- bare Ru(0001) slab, (cyclopentadienyl)tris(dimethylamido)hafnium adsorbed on a full inhibitor layer of butylphosphonic acid (bound by BuPO3H2 → PC4H10O3* + ½ H2; 5.7 per nm²), less one molecule per cell,, 1.57 nm² cell: r²SCAN+rVV10 (remark: the reference layer relaxed to a lower form) shortest distance from the molecule's H to an inhibitor's H 2.07 Å, height of the precursor's Hf above the undisturbed layer's top heavy atom 2.7 Å, net Bader charge of the adsorbed molecule 0.02 e